Simulation summary

Calculations on the Feᵢ defect in elemental silicon (Si) (charge 0, spin 1, about Td symmetry, nucleus: Si with 4 Si at 2.35 to 2.36 Å, 4.52 Å from the atom with the most spin, mean of 12 alike) with DFT-HSE06 (remark: the isotropic part lacks core polarization) yield a ²⁹Si principal hyperfine coupling constant (smallest in magnitude) of -1.20 MHz, a ²⁹Si A-tensor principal component of second-largest magnitude of -1.35 MHz and a largest-magnitude principal component of A(²⁹Si) of -2.35 MHz.

With DFT-HSE06, we obtain for the B_Si-Cᵢ complex in 4H-carborundum (space group P6₃mc, No. 186) (4H polytype, charge 0, spin 1/2, on the hexagonal site of Si, about Cs symmetry, nucleus: Si with 4 C at 1.86 to 1.89 Å, 2.65 Å from the atom with the most spin, mean of 2 alike) (remark: the isotropic part lacks core polarization) a ²⁹Si principal hyperfine coupling constant (smallest in magnitude) of -68.6 MHz, a ²⁹Si A-tensor principal component of second-largest magnitude of -69.5 MHz and a largest-magnitude principal component of A(²⁹Si) of -79.4 MHz.

With DFT-HSE06, we obtain for the P_Si-P_Si complex in β-trisilicon tetranitride (space group P6₃/m, No. 176) (charge -1, spin 1/2, about C1 symmetry, nucleus: Si with 4 N at 1.72 to 1.74 Å, 2.59 Å from the atom with the most spin) (remark: this charge is never the stable one; the isotropic part lacks core polarization) a ²⁹Si principal hyperfine coupling constant (smallest in magnitude) of -9.54 MHz, a ²⁹Si A-tensor principal component of second-largest magnitude of -10.4 MHz and a largest-magnitude principal component of A(²⁹Si) of -16.2 MHz.

With DFT-HSE06, we obtain for the P_Si-V_O complex in α-quartz silicon(IV) oxide (charge 0, spin 1/2, about C1 symmetry, nucleus: Si with 3 O at 1.64 Å, with the most spin) (remark: the isotropic part lacks core polarization) a ²⁹Si principal hyperfine coupling constant (smallest in magnitude) of -939 MHz, a ²⁹Si A-tensor principal component of second-largest magnitude of -942 MHz and a largest-magnitude principal component of A(²⁹Si) of -1061 MHz.

With DFT-HSE06, we obtain for the B_Si-V_N complex in sinoite (disilicon dinitride oxide) (charge -1, spin 1/2, about C1 symmetry, nucleus: Si with 1 O at 1.68 Å, 2 N at 1.81 to 1.83 Å and 1 Si at 2.48 Å, 2.92 Å from the atom with the most spin) (remark: this charge is never the stable one; the isotropic part lacks core polarization) a ²⁹Si principal hyperfine coupling constant (smallest in magnitude) of -131 MHz, a ²⁹Si A-tensor principal component of second-largest magnitude of -138 MHz and a largest-magnitude principal component of A(²⁹Si) of -197 MHz.